Calculations on the Sr–Zr complex (Sr_Hf–Zr_Hf) in baddeleyite-type hafnia with HSE06 (remark: the host may rearrange around Sr_Hf–Zr_Hf(+1); the host may rearrange around Sr_Hf(+1)) yield an E_bind (positive means attraction) for Sr_Hf⁺ + Zr_Hf⁰ → (Sr_Hf-Zr_Hf)⁺ of -0.32 eV.